crystal; space group; case; theory; remark; result
Pd3InSn2; Cmcm; -; AM05; doubtful: it includes the strain energy of another functional's geometry; heat of formation -0.4 eV per atom
GaZr2C; R3m; -; PET-OMat-S (machine-learned potential); without LO-TO splitting; ω_max(Γ) 568 1/cm
HgAg2Br4; I-42m; neutral Ag monovacancy, 35-atom cell, from the pure elements; GGA-PBEsol; -; ΔEf 0.8 eV
Pd3PtW2; -; (110)-cut slab, about 9 Å thick (on the ordered crystal's own axes); optB86b-vdW; -; DOS near EF (about ±0.2 eV) 0.599 states/eV per atom
Al6Cd4O12S; I-43m; -; HSE06; -; "calculated largest gap near EF 4.355 eV; calculated energy gap between occupied and unoccupied states 4.355 eV"
ZnPd2CoSc4; R-3m; neutral Co monovacancy, 32-atom cell; LDA; -; DOS near EF (about ±0.4 eV) 0.766 states/eV per atom
Pb2TiSnO6; P4/mmm; -; GAM; -; bulk elastic modulus 148 GPa
Rh4Fe; I4/mmm; -; GGA-PBEsol; not the ground state; "DOS near EF (about ±0.4 eV) 1.327 states/eV per atom; spin polarisation of the electronic states near the Fermi level 3.46 %; maximum spin magnetic moment on a single atom 2.452 μ_B"
YLi3As2; -; (10-10)-cut slab, about 11 Å thick (on the ordered crystal's own axes); HSE06; -; ionization potential 4.2 eV
AcCN2F; P21/m; Ge atom occupying a C lattice site, 1 in 6; r²SCAN; -; ΔE_sub 3.4 eV
In2Mg3Ca3; P-62m; -; GGA-PBEsol; -; DOS near EF (about ±0.2 eV) 0.603 states/eV per atom
VTa2O6; C2/m; S atom occupying an O lattice site (next to 1 Ta), 1 in 24; HSE06; -; "length of lattice vector a 9.911 angstrom; b 3.764 angstrom; lattice parameter c 6.831 angstrom; mean nearest-neighbor distance dNN of the dopant site 2.271 angstrom; change in cell volume per atom 1.748 %"
PdPtTe3S; -; Ni atom occupying a Pt lattice site in a sheet, 1 in 4; MACE-MPA-0 (machine-learned potential); doubtful: it includes the strain energy of another functional's geometry; ΔE_sub 0.5 eV
InGa2AlO6; C2/c; (100) surface, 9.3 Å film; GGA-PBEsol; -; E_surf 1.0 J m-2
W2V; I4/mmm; Ti atom occupying a vanadium lattice site, 1 in 9; GGA-PBEsol; -; ΔE_sub 0.2 eV
Au5Zn4Al; P4/mmm; Ag substituting for Zn (next to 1 Al, 8 Au and 5 Zn), 1 in 16; r²SCAN; doubtful: the k-mesh, or the interpolation on it, may be too coarse; "length of lattice vector a 3.225 angstrom; lattice parameter c 15.18 angstrom"
NbLaSi3; P63/mmc; -; HSE06; -; DOS near EF (about ±0.2 eV) 0.357 states/eV per atom
InCdAg3Au4; Cm; -; GGA-PBEsol; -; "DOS near EF (about ±0.4 eV) 0.294 states/eV per atom; highest zone-center phonon frequency of the computed cell 149.3 1/cm"
Cu2TiSb; P4/mmm; Ge atom occupying a Sb lattice site, 1 in 8; HSE06; -; ΔE_sub -0.2 eV
Cu2BeGeTe4; I-4; neutral native Ge interstitial, 40-atom cell; r2SCAN0; -; calculated energy gap between occupied and unoccupied states 1.387 eV
Ga4PAs2Sb; P-4m2; -; r²SCAN; -; "length of lattice vector a 4.054 angstrom; lattice parameter c 11.45 angstrom"
Al8Ir2V; Immm; -; r²SCAN; -; DOS near EF (about ±0.4 eV) 0.186 states/eV per atom
Ag5Cu; P-3m1; -; r2SCAN+rVV10; -; DOS near EF (about ±0.4 eV) 0.239 states/eV per atom
Cu2HoSi2; I4/mmm; -; MACE-MPA-0 (machine-learned potential); -; average volume per atom 16 Å3/atom
Zr2HfCa3N6; C2/m; (100) surface, 14.1 Å film; HSEsol; -; ionization potential 3.9 eV
InCu; P63/mmc; Sn atom occupying an In lattice site, 1 in 12; GGA-PBEsol; doubtful; DOS near EF (about ±0.4 eV) 0.389 states/eV per atom
PdPt3Te5Se3; R3; -; WC; doubtful: it includes the strain energy of another functional's geometry; ΔH_mix relative to PdPt3Se8 (R-3) and PdPt3Te8 (R-3) 6.225 meV atom⁻¹
ZnPt2MgBa; I-4m2; -; r²SCAN; -; DOS near EF (about ±0.4 eV) 0.336 states/eV per atom
SrSc2Te4; P21/m; neutral Sr vacancy, 28-atom cell, from the pure elements; r²SCAN; -; ΔEf 4.9 eV
TaTiB3; Cmcm; -; SCAN+rVV10; -; calculated VBM–CBM gap 0.0 eV
PbInBa2P; P21/m; (010) surface, 4.7 Å film; r²SCAN; -; E_surf 0.5 J m-2
Sn2SbTe4; Fdd2; -; r²SCAN; -; DOS near EF (about ±0.4 eV) 0.365 states/eV per atom